DFT results

Within DFT (r2SCAN), Hf3TiIr12 (P4/mmm) is found to have a calculated band gap of 0.00 eV. Within hybrid DFT (HSE06), C12H11ClO4S (P-1) is found to have a calculated band gap of 4.31 eV. Within hybrid DFT (HSE06), Bi4As2Se3 (#164) is found to have a calculated band gap of 0.62 eV. Fr2PuCl6 (#164) was studied in hybrid DFT (HSE06), where its calculated band gap equals 2.86 eV.